| crystal | space group | functional | remark | energy of mixing from CoRh2S4 and CoRh2Se4 in the Fd-3m structure [meV/atom] |
|---|---|---|---|---|
| CoRh2S3Se | R-3m | r²SCAN | doubtful: the cell and its end members may not have kept one structure | 9.727 |